First-principles data

Compound  Theory  Result
Ti(N(CH3)2)2 adsorbed on Si-terminated TiSi(210) (axes b < c < a)  rev-vdW-DF2  Ti–H bond length in the adsorbate 2.14 Å
adsorbed TiH(NH$_{2}$)F on N/Ti-terminated TiN(100)  rev-vdW-DF2  Ti–H bond length in the adsorbate 1.81 Å; Ti–N bond length in the adsorbate 2.04 Å; longest N-H bond length in the adsorbate 1.03 Å